DFT results

hybrid DFT (HSE06) gives Re on Al's site in MgAl2O4 spinel (Fd-3m) a nearest-neighbour Re–O distance, charge state 0 of 2.06 Å, a displacement of Re from the lattice site in charge state 0 of 0.00 Å, a nearest-neighbour Re–O distance, charge state -1 of 2.13 Å, a displacement of Re from the lattice site in charge state -1 of 0.01 Å, a nearest-neighbour Re–O distance, charge state -2 of 2.19 Å and a displacement of Re from the lattice site in charge state -2 of 0.18 Å.
RPBE//rev-vdW-DF2 gives I on TaSi2(10-12), Si-terminated and precovered with 7.9 Si adatoms/nm² (surface cell area 1.53 nm²) (remark: the same calculation in rev-vdW-DF2 missed its lab check on clean surfaces; the surface itself rearranges) an adsorption energy E_ads (negative = bound) of -1.98 eV and an adsorption energy penalty vs. the clean surface (positive = weaker binding) of 0.05 eV.